Simulation summary

distorted form of the adsorbate-free c-TaN(100) surface, surface Ta atom (bonded to 5 N, and to In of the adsorbate; 0.7 Å below the adsorbate-free surface's top heavy atom) beside reacted InCl3 (split into Cl2In (on Ta) and Cl (on Ta)), adsorbate coverage of 0.65 per nm² | r2SCAN ΔSCF on r2SCAN+rVV10 geometries (remark: its lab check passed, but had no case like this; the thin slab distorts; the surface is metastable, as it has a lower form; the slab is probably too thin, so it may be 0.4 eV off; other products may be lower) | ΔEB(Ta 4f7/2) relative to the substrate line: -0.17 eV | initial-state contribution to the substrate-referenced tantalum 4f7/2 binding-energy shift: -0.25 eV | Ta 4f7/2 XPS shift due to final-state effects, measured from the substrate's own peak: 0.08 eV